Simulation summary

Crystal  Space group  Functional  Remark  Formation energy referenced to the R3m phases of Ge₄TeSe₃ and Pb₄TeSe₃ [meV per atom]
Ge₂Pb₂Se₃Te  Cm, #8  PBEsol0  doubtful: it includes the strain energy of another functional's geometry  -27.32